First-principles data

* Hf6NbCr2In3 in Cmmm: LDA (VWN) (remark: doubtful: it includes the strain energy of another functional's geometry) energy of mixing from Hf2CrIn and Hf2NbIn in the P4/mmm structure 18.05 meV/atom